DFT results

Crystal; Symmetry; Functional; Result
Sn₅GeCl₁₂; C2/m; r²SCAN+rVV10; "closest Ge–Cl contact distance 2.70 Å; closest Sn–Cl contact distance 2.83 Å"
La₂Pd₂Ge₃; Cmcm; r2SCAN meta-GGA; "first-neighbor distance r(Ge–Ge) 2.52 Å; closest Pd–Ge contact distance 2.63 Å; closest La–Pd contact distance 3.10 Å; closest La–Ge contact distance 3.13 Å"
K₂PtTe₂; Immm; r²SCAN+rVV10; "closest Pt–Te contact distance 2.65 Å; closest K–Pt contact distance 3.49 Å"
Sr₄Mg₃Al; P4/mmm; r2SCAN meta-GGA; "closest Sr–Al contact distance 3.46 Å; closest Sr–Mg contact distance 3.61 Å"
Ca2Pd4InSi3; P-4m2; r2SCAN meta-GGA; "closest Pd–Si contact distance 2.36 Å; closest Pd–In contact distance 2.64 Å; closest Ca–Pd contact distance 3.18 Å"
TlBiO₂; C2/c; r²SCAN+rVV10; "closest Bi–O contact distance 2.14 Å; closest Tl–O contact distance 2.54 Å"
C₆H₆Cl₅NZr; P2₁/c; r²SCAN+rVV10; "closest N–H contact distance 1.02 Å; closest H–C contact distance 1.08 Å; first-neighbor distance r(C–C) 1.39 Å; closest C–Cl contact distance 1.74 Å; closest Zr–Cl contact distance 2.35 Å"
Zr3Rh4Ge2Si2; Immm; r2SCAN meta-GGA; "closest Rh–Si contact distance 2.43 Å; closest Rh–Ge contact distance 2.45 Å; closest Zr–Ge contact distance 2.83 Å; closest Zr–Si contact distance 2.85 Å"
Ba₄PuNb₃O₁₂; Im3̄m; r2SCAN meta-GGA; "closest Nb–O contact distance 1.96 Å; closest Pu–O contact distance 2.24 Å; closest Ba–O contact distance 2.97 Å"
Ni₆Be₅B; Cmmm; r2SCAN meta-GGA; "closest Ni–B contact distance 2.17 Å; closest Ni–Be contact distance 2.20 Å"
Rb3SnCl6; P21/c; r²SCAN+rVV10; "closest Sn–Cl contact distance 2.61 Å; closest Rb–Cl contact distance 3.15 Å"
Na4Ti5O12; P-3; r2SCAN meta-GGA; "closest Ti–O contact distance 1.83 Å; closest Na–O contact distance 2.30 Å"
Y2RuGe2; C2/m; r2SCAN meta-GGA; "closest Ru–Ge contact distance 2.44 Å; closest Y–Ge contact distance 2.92 Å"
Rb₂BaMgBi₂; Pmc2₁; r²SCAN+rVV10; "closest Mg–Bi contact distance 3.06 Å; closest Ba–Bi contact distance 3.53 Å; closest Rb–Bi contact distance 3.55 Å"
Rh₂Zn₄GeSi; P6̄m2; r2SCAN meta-GGA; "closest Rh–Ge contact distance 2.36 Å; closest Rh–Si contact distance 2.36 Å; closest Rh–Zn contact distance 2.62 Å; first-neighbor distance r(Zn–Zn) 2.64 Å"
BaAuH₂; P2₁/c; r2SCAN meta-GGA; "closest Au–H contact distance 1.67 Å; first-neighbor distance r(H–H) 2.33 Å; closest Ba–H contact distance 2.69 Å"
GdPtP; P6̄m2; r2SCAN meta-GGA; "closest Pt–P contact distance 2.38 Å; closest Gd–Pt contact distance 3.10 Å"
Mn₃Ni₄Sn; R3̄m; r2SCAN meta-GGA; "closest Mn–Ni contact distance 2.46 Å; closest Ni–Sn contact distance 2.62 Å"
ZrCoBN; P4/nmm; r2SCAN meta-GGA; "closest B–N contact distance 1.52 Å; closest Co–B contact distance 2.02 Å; closest Zr–N contact distance 2.24 Å"
YAu₄; I4/m; r2SCAN meta-GGA; "first-neighbor distance r(Au–Au) 2.98 Å; closest Y–Au contact distance 3.00 Å"
K₂CeDySe₄; P2/m; r²SCAN+rVV10; "closest Dy–Se contact distance 2.88 Å; closest Ce–Se contact distance 2.97 Å; closest K–Se contact distance 3.25 Å"
CuCoPdO₄; Imma; r²SCAN+U; "closest Co–O contact distance 1.93 Å; closest Cu–O contact distance 1.97 Å; closest Pd–O contact distance 2.03 Å"
LiCaRhF₆; P3̄1c; r2SCAN meta-GGA; "closest Rh–F contact distance 1.98 Å; closest Li–F contact distance 2.02 Å; closest Ca–F contact distance 2.27 Å"
LiInSn₂Br₆; R3; r²SCAN+rVV10; "closest Li–Br contact distance 2.76 Å; closest Sn–Br contact distance 2.77 Å; closest In–Br contact distance 3.14 Å"